crystal; symmetry; case; method; remark; result
trigonal Pt2Hf2VS10; P-3m1; -; r2SCAN+D3(BJ); -; "density 6.227 g/cm^3; mean nearest-neighbour distance 2.443 Å; cell parameter a 3.533 Å; length of lattice vector c 27.60 Å; average Hf-site bond length (6 nearest neighbors) 2.515 Å"
CaV2O6; C2/m; -1% uniaxial strain along [010]; PBEsol; doubtful; me* 4.42 mₑ